Q: What does a learned potential, on a structure that the potential relaxed and DFT didn't give for Zn<sub>2</sub>Nb<sub>2</sub>Li [I4/mmm]?
A: The volume by a learned potential, on a structure that it relaxed and DFT didn't is 16.71 Å³ per atom, the formation energy by a learned potential, on a structure that it relaxed and DFT didn't is 0.078 eV per atom and the energy above rivals by a learned potential, on a structure that it relaxed and DFT didn't is 207 meV per atom.

Task: estimate the a learned potential, on a structure that the potential relaxed and DFT didn't result for Ga<sub>4</sub>Ti<sub>2</sub>Te [P4/nmm].
Answer: volume by a learned potential, on a structure that it relaxed and DFT didn't 17.24 Å³ per atom, formation energy by a learned potential, on a structure that it relaxed and DFT didn't -0.481 eV per atom and energy above rivals by a learned potential, on a structure that it relaxed and DFT didn't 25 meV per atom

Task: estimate the a learned potential, on a structure that the potential relaxed and DFT didn't result for Nb<sub>3</sub>As<sub>2</sub>TeSe<sub>4</sub> [I-42m].
Answer: volume by a learned potential, on a structure that it relaxed and DFT didn't 19.34 Å³ per atom, formation energy by a learned potential, on a structure that it relaxed and DFT didn't -0.730 eV per atom and energy above rivals by a learned potential, on a structure that it relaxed and DFT didn't 49 meV per atom

Q: What does a learned potential, on a structure that the potential relaxed and DFT didn't give for Re<sub>2</sub>Mo<sub>2</sub>NbP<sub>5</sub> [P-6m2]?
A: The volume by a learned potential, on a structure that it relaxed and DFT didn't is 14.36 Å³ per atom, the formation energy by a learned potential, on a structure that it relaxed and DFT didn't is -0.525 eV per atom and the energy above rivals by a learned potential, on a structure that it relaxed and DFT didn't is 117 meV per atom.